1. fluorite-type PbO2: r²SCAN+rVV10 net magnetic moment μ 0.00 μB/atom
2. Na2LaTi2RuO9 (No. 165): r²SCAN+U net magnetic moment μ 0.00 μB/atom
3. Sn3O5 (No. 14): r²SCAN+rVV10 net magnetic moment μ 0.00 μB/atom
4. KCu2Cl4F (No. 14): r²SCAN net magnetic moment μ 0.00 μB/atom
5. W7Si3 (No. 166): r²SCAN net magnetic moment μ 0.00 μB/atom
6. In2RuO6 (P321): r²SCAN net magnetic moment μ 0.22 μB/atom
7. Zr2TeBr2 (No. 194): r²SCAN+D4 net magnetic moment μ 0.00 μB/atom
8. Hf3Fe3Ga2Ge (No. 189): r²SCAN net magnetic moment μ 0.00 μB/atom